r2SCAN meta-GGA predicts that 4H-SiC (P63mc) with Mn on 6.25% of the Si sites (3.0×10²¹ cm⁻³) (periodic array of neutral dopants, site beside 4 C (quasi-cubic), at the undoped r2SCAN lattice, site symmetry 3m) (remark: not checked against measurements; another form is close in energy, and other methods may prefer it) has an avg. NN bond length at the Mn atom of 1.959 angstrom, a min. NN distance of Mn of 1.955 angstrom, a largest distance from Mn to a nearest neighbor of 1.970 angstrom, a displacement of the Mn atom from its ideal lattice site of 0.02 angstrom, a total spin moment per impurity of 3 μ_B and an average first-nearest-neighbor (1NN) distance at the host site prior to substitution of 1.885 angstrom.